stishovite (silicon(IV) oxide) in P42/mnm, (100)-oriented surface, 6.3 Å thick film | HSE06@PBE | ionization energy: 10.08 eV; vs experimental value: SiO2 (amorphous): ionisation energy 9.4 eV
monoclinic Ti3InN in C2/m | r²SCAN+SOC | V/N: 15.0 Å^3/atom
hexagonal Si3C in P-6m2, (11-20)-oriented surface, 5.1 Å thick film | Tersoff (force field) | γ_surf: 1.43 J/m^2
BaSrAgB2S6 in Cm | r²SCAN (remark: doubtful: the cell and its end members may not have kept one structure) | E_mix (ref. Ba2AgB2S6 and Sr2AgB2S6, both C2/m): 2.280 meV per atom